DFT results

HSE run on CdHgZn₈Se₆Te₄ [C2] finished: crystallographic density Dx = 5.699 g/cc, mean nearest-neighbor separation = 2.543 Å, unit-cell edge length a = 5.954 Å, b = 29.93 Å, lattice constant c = 5.953 Å, β (conventional cell) = 90.25 °
HSE run on Sc8CN3S3 [R-3m] finished: electronic density of states near the Fermi level (within about 0.4 eV) = 0.278 states/eV per atom
LDA run on HfTiS₂Se₂ [Pm], free-standing 2D crystal, 2 layers finished: electronic density of states near the Fermi level (within about 0.2 eV) = 0.114 states/eV per atom
r²SCAN run on NaInSe₂ (sodium indium selenide) [R3̄m], (112̄0) slab, 4.0 Å film finished: VBM depth below vacuum = 5.82 eV
rSCAN run on Al₂B₅N₇ [R3m], substitutional C impurity at the N site (CN) (site 4 of 7), 3.57% C (remark: doubtful) finished: net spin magnetic moment per cell = 0.000 μ_B, largest local magnetic moment (spin contribution) = 0.000 μ_B
HSE03 run on SrMgLaIn [F-43m], (110) surface, 5.6 Å film finished: electronic density of states near the Fermi level (within about 0.2 eV) = 0.855 states/eV per atom
r²SCAN run on SnSi3C [Cm] finished: average Si nearest-neighbor distance = 2.086 Å
r²SCAN run on Fe3Pt4PdNi4 [Pm] finished: electronic density of states near the Fermi level (within about 0.4 eV) = 0.637 states/eV per atom, spin polarisation in the vicinity of the Fermi level = -55.43 %, largest local magnetic moment (spin contribution) = 3.458 μ_B